* Zr₂BaN₃I in P4/nmm: r²SCAN+rVV10 magnetic moment per atom 0.0 μB per atom
* Sr2Ag(PO4)2 in C2/m, double counting: following, kelvin: 600: PBEsol+DMFT at 600 K DMFT magnetic-ion character of the band-edge states (lesser of the two edge values, 0 if there is no gap or a broad band defines it) 40 %
* selenium oxybromide in P-1: HSE06 hybrid DFT calculated E_gap 3.1 eV
* UYO₄ in I4₁/amd: r2SCAN meta-GGA atomic volume 13 Å³/atom